Computed values

At the r2SCAN level, tetragonal Mg₂Nb₃W₅ in P4/nmm shows a formation energy of 0.0 eV per atom.